| Compound | System | Theory | Remark | Result |
|---|---|---|---|---|
| GaAs (F-43m) at a substitutional Sn doping level of 6.9×10²⁰ cm⁻³ (As-site dopant fraction x = 3.12%) | neutral dopants arranged periodically, fixed undoped r2SCAN cell, without spin-orbit interaction | r²SCAN | not checked against measurements; the mass is rough, as the band is strongly mixed | carrier group velocity at the Fermi surface divided by that of the pristine host band, corrected for the array's zone folding 1.01 |
| monoclinic ZrO2 | Si_Zr–Si_Zr complex, charge -1, spin 1/2, about C1 symmetry, nucleus: Si with 6 O at 1.78 to 1.87 Å, part of the defect, 3.31 Å from the atom with the most spin | HSE06 | this charge is never the stable one | local spin population from Voronoi analysis 0.015 electrons; integrated s spin density inside the atomic PAW sphere 0.010 electrons; p-orbital spin population in the atom's PAW sphere 0.004 electrons; d-orbital spin population in the atom's PAW sphere 0.001 electrons |
| amorphous Ga-Zn oxide (Ga:Zn = 2:1) | H atom (neighbours Ga at 1.55 Å (which has 3 O); nearest O at 2.37 and 2.57 Å) at interstitial H (charge -1; as H on metal; nearest metals Ga at 1.5 Å, Ga at 2.5 Å, Ga at 2.8 Å, Ga at 3.0 Å and Ga at 3.1 Å) | LAK on r2SCAN geometries | such values missed their lab check, which had only other elements; a learned potential made the glass; usually not the lowest form at this charge | nuclear quadrupole coupling constant C_Q of ²H 0.084 MHz; quadrupolar asymmetry parameter η_Q 0.05 |
| In-Ga-Zn oxide (amorphous, 1:4:1 metal atomic ratio) | Zn atom (bonded to 4 O; 2.63 Å from the defect) at interstitial H (charge +1; as a hydroxyl; nearest metals Zn at 2.5 Å, Ga at 2.5 Å, Ga at 2.6 Å, Zn at 2.6 Å and Ga at 2.7 Å) | LAK on r2SCAN geometries | such values missed their lab check; a learned potential made the glass | ⁶⁷Zn quadrupole coupling C_Q (eQV_zz/h) -22.9 MHz |